DFT results

At the r2SCAN with HSE06 band edges level, Be on the B site (Be_B) in alpha-trilithium borate (in the growth environment that most promotes this defect) (remark: further charges may be stable) shows a ΔEf(q = +1) with the Fermi energy at the VBM of 0.82 eV, a ΔEf(q = 0) with the Fermi energy at the VBM of 0.77 eV and a ΔEf(q = -1) with the Fermi energy at the VBM of 3.23 eV.
At the r2SCAN level, Sr3YRhO6 [R-3c, rhombohedral] shows a first-neighbor distance r(Rh–O) of 2.08 Å, a first-neighbor distance r(Y–O) of 2.27 Å and a first-neighbor distance r(Sr–O) of 2.52 Å.
At the r2SCAN with HSE06 band edges level, a P-on-S antisite defect (P_S) in Ga3Al2P3S3 [Pmm2, orthorhombic] (Wyck. 2h, x/a = 0.5, y/b = 0.34, z/c = 0.73) (remark: further charges may be stable) shows a number of singly occupied orbitals in the 0 charge state of 1 and a number of singly occupied orbitals in the -1 charge state of 0.00.
According to HSE06, the (110) face of AgCoF5 [C2/c, monoclinic] (terminated by half a plane of F over F and 2 Ag, from the bulk band edges) has an EA of 6.94 eV.
According to r2SCAN, the (110) face of Mn2SnS4 [Cmmm, orthorhombic] (terminated by half a plane of Mn over 2 S) has a direction-averaged surface stress (tensile positive) of -0.5 N/m.
At the HSE06 level, H in an interstitial position (H_i) in InSiTe3 [P-31m, trigonal] (remark: further charges may be stable) shows a (+1/−1) transition level above the valence band of 0.85 eV and a (+1/−1) transition level below the conduction band of 0.10 eV.
According to r2SCAN+rVV10 with HSE06 band edges, interstitial Se in MgZnSe2 [P3m1] has a FWHM at 300 K of the luminescence from electron capture by a centre of charge +1 of 0.32 eV.
According to r2SCAN+rVV10 with HSE06 band edges, interstitial Mo in WMoSe4 [Cmm2] (in the growth that favours it most) has a defect formation energy at mid-gap of 4.60 eV.
At the PBE0 level, the Zn–Ga complex (Zn_Sn–Ga_Sn) in rutile tin(IV) oxide shows a pairing energy for Ga_Sn^{-1} + Zn_Sn^{-1} → (Ga_Sn-Zn_Sn)^{-2} (positive means attraction) of 0.14 eV and a pairing energy for Ga_Sn^{-1} + Zn_Sn^{-2} → (Ga_Sn-Zn_Sn)^{-3} (positive means attraction) of -0.72 eV.
According to r2SCAN, LaCuPb [P63/mmc, hexagonal] has a volume per atom of 25.9 Å³ per atom.
According to r2SCAN+U, CrVMoO7 [P-1, triclinic] has a first-neighbor distance r(V–O) of 1.65 Å, a first-neighbor distance r(Mo–O) of 1.70 Å and a first-neighbor distance r(Cr–O) of 1.94 Å.
According to HSE06, the (100) face of tetragonal calcium dichloride (terminated by Cl over Ca, from the bulk band edges) has an ionization energy of 8.86 eV.